Computed values

PBEsol gives hexagonal CrW₃C₂N₂ in P6̄m2, #187 a density of states within about 0.2 eV of the Fermi level of 0.348 states/eV per atom. CHGNet 0.3.0 (machine-learned potential) predicts that monoclinic K₂Cd₂STeSe in Cm, #8 (biaxially strained by -1.5% in the (001) plane) has a volume of 33.0 Å³ per atom. r2SCAN gives Ga2Al5Sb7 in R3m a lattice constant a of 4.365 Å, a lattice constant c of 74.74 Å, a density of 4.551 g/cm³ and a mean distance to the nearest neighbour of 2.669 Å. SG4 gives tetragonal Y₃Ru₂Au in P4/mmm, #123 an elastic constant C33 of 155.1 GPa, an elastic constant C44 of 43.19 GPa, a Poisson's ratio (Hill average) of 0.324, a longitudinal speed of sound in a polycrystal of 4.331 km/s, a transverse speed of sound in a polycrystal of 2.212 km/s and an elastic Debye temperature of 271.7 K. r2SCAN predicts that tetragonal CuAgB₂Se₄ in I4̄, #82 (+1.5% biaxial strain in (001), no Poisson relaxation) has an energy relative to the unstrained cell of 4.665 meV/atom and a mean in-plane stress, positive in tension of 2.749 GPa. WC predicts that monoclinic CuGaOS in P2₁/c, #14 (remark: doubtful: the gap is so narrow that the bands may be inverted) has a hole mass (harmonic mean over directions) of 0.396 m_e. RPA@PBEsol predicts that hexagonal Mn₂CoN in P6̄m2, #187 (remark: doubtful: it includes the strain energy of another functional's geometry) has an energy of formation of -0.13 eV per atom. r2SCAN gives tetragonal V₂Rh₃ in I4/mmm, #139 a density of states within about 0.2 eV of the Fermi level of 1.177 states/eV per atom. PBEsol gives tetragonal Sr₂Rh₂GeSi in P4mm, #99 (biaxially strained by -2% in the (001) plane) a volume of 23.5 Å³ per atom. WC gives tetragonal MgCd₂WN₄ in I4̄2m, #121 (lattice fixed to that of MgZn₂WN₄) a calculated band gap of 2.00 eV. MACE-MPA-0 (machine-learned potential) predicts that triclinic MgGeSbAs in P1, #1 has a volume of 28.8 Å³ per atom. PET-MAD-S 1.6 (machine-learned potential) predicts that cubic Mg₄Hf₄Cu₃AgAu₄ in P4̄3m, #215 has an energy of formation of -0.34 eV per atom.